{"formula": "monoclinic Sr₃CaCd₄O₈", "sg": "Pm, no. 6", "xc": "HSE06", "calculated energy band gap [eV]": 1.94}
{"formula": "MgTiSi2O7", "sg": "C2", "xc": "HSE06", "calculated energy band gap [eV]": 5.03}
{"formula": "Co2WGe3", "sg": "P-4m2", "case": "on the lattice of Co2WSi3", "xc": "r2SCAN", "mean nearest-neighbour (NN) spacing [Å]": 2.348, "⟨d⟩ from the Ge site to its 4 NNs [Å]": 2.361}
{"formula": "cubic Mn₈N", "sg": "Fm3̄m, no. 225", "xc": "PBEsol", "remark": "doubtful", "near-Fermi-level density of states (DOS, window half-width ≈ 0.2 eV) [states/eV per atom]": 0.852, "electron spin polarization in an energy window around E_F [%]": -29.05, "shear modulus (VRH average) [GPa]": 135.6, "Young's modulus (Voigt–Reuss–Hill average) [GPa]": 340.9, "C11 [GPa]": 349.0, "C12 [GPa]": 176.2}
{"formula": "monoclinic LiCuGa₂Se₂S₂", "sg": "C2, no. 5", "xc": "r2SCAN", "remark": "doubtful: two programs disagree under PBEsol", "mean atomic volume [Å3/atom]": 20.7}
{"formula": "tetragonal TiFe₂Al", "sg": "P4/mmm, no. 123", "case": "-1.5% biaxial strain parallel to (100)", "xc": "vdW-DF2", "mean atomic volume [Å3/atom]": 12.7}
{"formula": "trigonal MnWS₂Se₂", "sg": "P3̄m1, no. 164", "xc": "HSE06", "calculated energy band gap [eV]": 0.00}
{"formula": "tetragonal Pt₁₂Ag₃Sn", "sg": "P4/mmm, no. 123", "xc": "optB88-vdW", "near-Fermi-level density of states (DOS, window half-width ≈ 0.4 eV) [states/eV per atom]": 0.801}
{"formula": "orthorhombic Cs₄Ag₂AsSb", "sg": "Amm2, no. 38", "xc": "PBEsol", "m_h* (harmonic average over directions) [m_e]": 1.070}
{"formula": "trigonal Co₃Pt₂", "sg": "P3̄m1, no. 164", "xc": "PBEsol", "mean atomic volume [Å3/atom]": 12.6}
{"formula": "tetragonal FeAgO₄", "sg": "I4̄, no. 82", "case": "+1.6% biaxial strain parallel to (100)", "xc": "HSE06", "largest atomic spin magnetic moment [μB]": 1.454}
{"formula": "orthorhombic Cu₂HgGeS₄", "sg": "Pmn2₁, no. 31", "case": "pressure: 12 GPa", "xc": "rSCAN", "calculated energy band gap [eV]": 0.86, "lab value": "Cu2HgGeS4 (high-temperature orthorhombic, Pmn21) at ambient pressure: band gap = 1.6 eV"}
{"formula": "monoclinic HfTiGe₂O₈", "sg": "C2/m, no. 12", "xc": "PBEsol+U", "calculated energy band gap [eV]": 1.42}
{"formula": "hexagonal zinc monosulfide", "case": "wurtzite input cell", "xc": "LDA", "calculated energy band gap [eV]": 1.90, "lab value": "band gap = 3.91 eV (2H, 2 K, gap at Gamma)"}
{"formula": "tetragonal Ti₂In₃", "sg": "P4/m, no. 83", "xc": "r2SCAN", "K_0 [GPa]": 96}
{"formula": "CuSb2Se6", "sg": "C2/m", "xc": "MVS", "near-Fermi-level density of states (DOS, window half-width ≈ 0.2 eV) [states/eV per atom]": 0.497}